Simulation summary

formula; space group; system; theory; remark; result
Nb₃Te; Pm3̄n; r2SCAN-optimized geometry; DFT-r2SCAN; -; ρλ at constant λ 12.9 ×10⁻¹⁶ Ω m²
A15 Nb3Ga; Pm-3n; r2SCAN structure; DFT-PBEsol; the lattice has imaginary phonons at 295 K in one or more functionals; ρλ at constant λ 7.38 ×10⁻¹⁶ Ω m²
β-BMo; -; -; DFT-r2SCAN; not checked against measurements; "resistivity–mean free path product for transport along a, constant-λ approximation 9.13 ×10⁻¹⁶ Ω m²; product of bulk resistivity and electron mean free path for current along b, with constant mean free path 7.88 ×10⁻¹⁶ Ω m²; c-axis ρ₀λ figure of merit in the constant-mean-free-path approximation 5.68 ×10⁻¹⁶ Ω m²; ρλ averaged over directions at constant λ 7.27 ×10⁻¹⁶ Ω m²"
rubidium-intercalated graphite (C₈Rb); -; r2SCAN-relaxed structure, a < b < c; DFT-r2SCAN; -; "resistivity–mean free path product for transport along a, constant-λ approximation 15.3 ×10⁻¹⁶ Ω m²; product of bulk resistivity and electron mean free path for current along b, with constant mean free path 15.3 ×10⁻¹⁶ Ω m²; c-axis ρ₀λ figure of merit in the constant-mean-free-path approximation 181 ×10⁻¹⁶ Ω m²; product of bulk resistivity and electron mean free path ρ0λ (constant λ, conductivity averaged over directions) 22.0 ×10⁻¹⁶ Ω m²"
BaPd2As2; I4/mmm; r2SCAN structure; DFT-r2SCAN; -; "resistivity–mean free path product for transport along a, constant-λ approximation 14.6 ×10⁻¹⁶ Ω m²; c-axis ρ₀λ figure of merit in the constant-mean-free-path approximation 48.2 ×10⁻¹⁶ Ω m²; product of bulk resistivity and electron mean free path ρ0λ (constant λ, conductivity averaged over directions) 19.0 ×10⁻¹⁶ Ω m²"
AlCuY; P6̄2m; r2SCAN-optimized geometry; DFT-r2SCAN; -; "resistivity–mean free path product for transport along a, constant-λ approximation 16.7 ×10⁻¹⁶ Ω m²; c-axis ρ₀λ figure of merit in the constant-mean-free-path approximation 11.6 ×10⁻¹⁶ Ω m²; product of bulk resistivity and electron mean free path ρ0λ (constant λ, conductivity averaged over directions) 14.6 ×10⁻¹⁶ Ω m²"
InLaNi; P6̄2m; r2SCAN-optimized geometry; r2SCAN + spin-orbit coupling; -; "resistivity–mean free path product for transport along a, constant-λ approximation 23.4 ×10⁻¹⁶ Ω m²; c-axis ρ₀λ figure of merit in the constant-mean-free-path approximation 10.9 ×10⁻¹⁶ Ω m²; product of bulk resistivity and electron mean free path ρ0λ (constant λ, conductivity averaged over directions) 16.9 ×10⁻¹⁶ Ω m²"
cubic Sn₃Y; -; -; DFT-HSE06; not checked against measurements; ρλ at constant λ 9.12 ×10⁻¹⁶ Ω m²